Simulation summary

- BiInTe3 (P21/m), sheet, 1 layer: HISS ionization energy 5.74 eV